Computed values

CCSD(T) with measured sublimation enthalpies and rev-vdW-DF2's formation energy of the solid run on the reaction MoI4(g) + 4 SiH4(g) → MoSi2(s) + 2 SiI2(g) + 8 H2(g) finished: ΔH_298K for the reaction = -1.64 eV